DFT results

Within r2SCAN+D3(BJ), Sn4Se5S in P2/m is found to have a volume per atom of 26 Å3/atom.

Rb2AuLiSe2 in C2/m was studied in PBEsol, where its volume per atom equals 34 Å3/atom.

Within r2SCAN+D3(BJ)-ATM, the yttrium scandium indium nitride YScIn2N4 in No. 99 is found to have a volume per atom of 13 Å3/atom.

Within PBEsol, PbSiO4 in No. 82 is found to have a volume per atom of 18 Å3/atom.